First-principles data

Task: estimate the r2SCAN+D3(BJ) result for europium oxybromide in P4/nmm (under uniaxial strain of +2.4% in the [001] direction).
Answer: density of states within about 0.2 eV of the Fermi level 0.442 states/eV per atom, spin polarisation near the Fermi level 99.97 %, largest spin moment on one atom 5.934 μB, energy relative to the unstrained cell 0.340 meV/atom and uniaxial stress, positive in tension 0.407 GPa

Q: What does LAK give for TlGaAl3O8 in Cm (remark: doubtful: the average over energy may be far from the value at the Fermi level itself, and can even change the other way)?
A: The density of states within about 0.4 eV of the Fermi level is 0.416 states/eV per atom.

Task: estimate the PET-MAD-S 1.6 (machine-learned potential) result for InGa3Al2As2Sb4 in P1 (P1-ordered, unlike-pair fraction 50%).
Answer: volume 27.8 Å³ per atom

Q: What does AM05 give for Ca4Zr3O10 in I4/mmm?
A: The theoretical band gap is 3.04 eV.